Calculations on the (11-20) surface of MgYbGa4 in P-6m2 (4.4 Å film) with HSE12s yield a mean density of states in a window of roughly ±0.2 eV centred on EF of 0.508 states/eV per atom.